Calculated properties

Task: estimate the HSE06 ΔSCF on r2SCAN+rVV10 geometries result for a C atom (in a molecule with no bond to the surface; bonded to 2 H, N and C; one of 4 alike) of intact adsorbed SiH2(NEt2)2 on (101) face of alpha-cristobalite SiO2 carrying 4.9 hydroxyls per square nanometre as single silanols (coverage 0.61 per nm²) (remark: not checked against measurements).
Answer: core-level C 1s binding-energy shift (relative to C bonded to 2 H, N and C in gaseous SiH2(NEt2)2) 0.46 eV

Task: estimate the transition-state theory on r2SCAN+rVV10 (no better than guessing on published processes) result for the initial uptake of MoCl5 after the inhibitor C6H6 (100 Pa; a full layer wherever it stays) on Mo(110) (clean) vs. a-SiO2 (4.1 OH nm⁻²) (precursor at 10 Pa) (remark: this method missed its lab check on sticking probabilities; first steps on ideal surfaces, not a film's selectivity; one patch of a glass that a learned potential made; the slab has a lower form; this approach missed its lab check on selectivity; uptake on Mo(110) may be too high; uptake on SiO2 may be too low).
Answer: base-10 logarithm of the uptake rate on Mo(110) relative to SiO2 at 250 °C 1.0, base-10 logarithm of the uptake rate on Mo(110) relative to SiO2 at 400 °C 1.8 and base-10 logarithm of the uptake rate on Mo(110) relative to SiO2 at 550 °C 2.2

Task: estimate the PBEsol result for Ni substituting for Al at the Σ9 (221)[1-10] symmetric tilt grain boundary in CsCl-type NiAl (one antisite atom per 0.74 nm²) (remark: not checked against measurements; the cut leaves faces that lie above the crystal's plain ones).
Answer: ΔW_sep per antisite atom (Rice-Wang, negative for embrittlement), antisite atom in its lowest-energy site on either fracture surface 0.03 eV

Task: estimate the HSE06 on r2SCAN geometries result for a Ga atom (bonded to 4 O and 1 H; to 4 O without the defect; 1.76 Å from the defect) at interstitial H (charge -1; as H on metal; nearest metals Ga at 1.7 Å, Ga at 1.8 Å, In at 2.7 Å, Zn at 3.0 Å and Ga at 3.3 Å) in amorphous mixed oxide of indium, gallium and zinc in the atomic proportions 2:1:2 (remark: such values missed their lab check; a learned potential made the glass; usually not the lowest form at this charge; the sign means little, as η is near 1).
Answer: ⁷¹Ga quadrupolar coupling constant C_Q -13.5 MHz

Task: estimate the r2SCAN with a full core hole result for an O atom (neighbours Zn at 1.90 Å (which has 5 O), In at 2.04 Å (5 O), In at 2.09 Å (6 O)) in amorphous mixed oxide of indium, gallium and zinc in the atomic proportions 1:1:2 (defect-free, quenched sample 1, rearranged to a lower form, 1 eV broadening, energy scale calibrated to ZnO's measured peak) (remark: such values missed their lab check; a learned potential made the glass).
Answer: O K-edge onset energy (σ = 0.25 Mb) 531.19 eV, center of mass of the O K-edge XAS spectrum between 528 and 548 eV 538.54 eV, position of the 1st of 4 absorption peaks at the O K edge 533.1 eV, O K-edge XAS peak position (peak 2 of 4) 538.0 eV, O K-edge XAS peak energy E_peak (3rd of 4) 542.8 eV and energy position of peak 4 of 4 in the O K-edge X-ray absorption near-edge structure 544.7 eV

Q: What does r2SCAN give for an O atom (bonded to 2 In and 2 Ga; to 2 In and 1 Ga without the defect; 3.95 Å from the defect) at interstitial H (charge -1; as a hydroxyl; nearest metals Zn at 2.4 Å, In at 2.7 Å, In at 2.8 Å, Ga at 2.8 Å and Ga at 3.0 Å) in amorphous mixed oxide of indium, gallium and zinc in the atomic proportions 1:3:2 (remark: not checked against measurements; a learned potential made the glass; it may ionize in a larger cell; metals trap two of the electrons, and in HSE06 such forms are almost never as stable as charge +1; without the cell's charged background, about 0.2 eV higher per unit of positive charge; with the core hole its sign may differ)?
A: The initial-state O 1s core-level shift (CLS) from the mean O binding energy in the defect-free film is 0.14 eV and the ΔE_B(O 1s, initial state) with respect to the same site in the defect-free cell is 0.17 eV.

Task: estimate the r2SCAN with semicore states result for an O atom (bonded to 2 Ga and 1 Zn at 1.86 to 2.00 Å) in amorphous InGaZnO4 with a low mass density of 5.24 g cm⁻³ (defect-free, quenched sample 2) (remark: such values missed their lab check; a learned potential made the glass).
Answer: ¹⁷O quadrupole coupling constant (C_Q) -2.22 MHz

Q: What does binary-encounter-Bethe (BEB) theory on Hartree-Fock orbitals with an ωB97M-V threshold give for gaseous Ge(OEt)3 (name: triethoxogermanium) (remark: not checked against measurements)?
A: The peak electron-impact total ionization cross section (TICS) is 22.9 Å² and the position of the maximum in the electron ionisation cross-section is 82 eV.

Task: estimate the B2GP-PLYP-D3(BJ)//ωB97X-D3(BJ) result for the gas-phase dissociative electron attachment e⁻ + LaCl2 → LaCl⁻ + Cl (remark: not checked against measurements; spin-contaminated).
Answer: thermodynamic threshold (T = 0 K) 4.35 eV

Q: What does transition-state theory on optB88-vdW//r2SCAN+rVV10 give for HfCl4 adsorbed on a full inhibitor layer of methanethiol (bound by MeSH → CH3S* + ½ H2; 6.1 per nm²) on bare Cu(111) (1.48 nm² cell) (remark: not checked against measurements; the inhibitors move aside, over an unknown barrier; with estimated vibrations)?
A: The Arrhenius E_des for intact molecular desorption at 250 °C is 0.83 eV, the lg(k_des/s⁻¹), molecular desorption, T = 150 °C is 6.9, the lg(k_des/s⁻¹), molecular desorption, T = 250 °C is 8.8 and the lg(k_des/s⁻¹), molecular desorption, T = 350 °C is 10.1.

Q: What does a collision-limit estimate on ωB97M-V//PBE0-D3(BJ) with Lindemann falloff give for the gas-phase reaction Ru(tmm)(CO)3 → Ru(CO)3 + tmm (tmm: trimethylenemethane) (remark: not checked against measurements; a species has a lower, rearranged form; the products need a change of spin)?
A: The log10 of the upper-bound rate coefficient in s⁻¹ (300 °C, 100 Pa N2 buffer gas) is -19.1.

Q: What does HSE06+rVV10 on r2SCAN+rVV10 geometries give for single Mg atom on free-standing graphene with a C monovacancy whose 3 edge atoms are substituted by N (remark: not checked against measurements; leaving the opening costs more)?
A: The energy barrier for passing through the monolayer from the landing site is 2.02 eV.